{"formula": "HfZr2Ti3N6", "sg": "#156", "case": "O_N (site 2 of 6), x_O = 4.17%", "xc": "DFT-PBE", "lattice constant a [Å]": 3.134, "lattice constant c [Å]": 15.28, "mean distance from the doped site to its 6 nearest neighbours [Å]": 2.292, "change in volume per atom [%]": 0.081}
{"formula": "Sn2Si3C2Ge3", "sg": "Cm", "xc": "DFT-r2SCAN", "density of states within about 0.4 eV of the Fermi level [states/eV per atom]": 0.137}
{"formula": "chromium tantalate(010) surface", "sg": "#65", "case": "9.8 Å thin film", "xc": "DFT-PBEsol", "work function [eV]": 5.4}
{"formula": "BaSrTi2O6", "sg": "Fm-3m", "xc": "CHGNet 0.3.0 (machine-learned potential)", "volume [Å³/atom]": 13}
{"formula": "AgAu2", "sg": "Immm", "case": "(010) surface, 4.1 Å film", "xc": "PBE+D3(BJ)", "density of states within about 0.2 eV of the Fermi level [states/eV per atom]": 0.314}
{"formula": "alpha-MoCl3", "sg": "C2/m", "xc": "rVV10", "largest spin moment on one atom [μB]": 1.260}
{"formula": "La2ScInO6(010) surface", "sg": "#14", "case": "11.5 Å thin film", "xc": "SevenNet-0 (machine-learned potential)", "surface energy [J/m2]": 1.0}
{"formula": "B2 GaCo(110) surface", "case": "12.2 Å thin film", "xc": "LDA (VWN)", "density of states within about 0.2 eV of the Fermi level [states/eV per atom]": 0.598}
{"formula": "rock-salt indium nitride", "sg": "#225", "xc": "revPBE", "density of states within about 0.4 eV of the Fermi level [states/eV per atom]": 0.018}
{"formula": "anti-ReO3 copper nitride", "case": "Va_N^0, 32-atom simulation cell", "measured": "undoped Cu3N (Pm-3m): band gap 1.75 eV", "xc": "DFT-PBEsol", "calculated widest gap near the Fermi level [eV]": 0.327, "calculated gap between filled and empty levels [eV]": 0.000}
{"formula": "ordered MgGa1.5Al0.5O4", "sg": "#44", "case": "Va_Mg^0, 28-atom simulation cell", "xc": "PW91", "calculated widest gap near the Fermi level [eV]": 2.677, "calculated gap between filled and empty levels [eV]": 0.000}
{"formula": "MnFeNi2", "sg": "P4/mmm", "case": "Cu substituting for Ni, 6.25% Cu", "xc": "DFT-PBE", "remark": "doubtful", "density of states within about 0.4 eV of the Fermi level [states/eV per atom]": 0.905, "spin polarisation near the Fermi level [%]": -32.84}